Computed values

formula & symmetry & functional & result \\
\hline
(NH4)8(ClO4)(IO4)7 & P1 & HSE06+D3 & energy of formation -0.39 eV per atom \\
Ir$_2$RuZn$_9$ & P6$_3$/mmc & r²SCAN & density 10.96 g/cm³; energy above competing phases 43 meV/atom; cohesive energy 3.02 eV/atom; states at Fermi level 0.39 per eV per atom \\
BeO$_4$Sr$_3$ & R$\bar{3}$c & r²SCAN & energy of formation -2.98 eV per atom \\
La3CuSiSe7 & P63 & r2SCAN+rVV10 & hole mass in the lightest direction 1.33 mₑ; hole mass in the heaviest direction 4.98 mₑ; distance from the holes' edge to the other spin's 0.00 eV; holes' distance to the next band at their edge 0.15 eV \\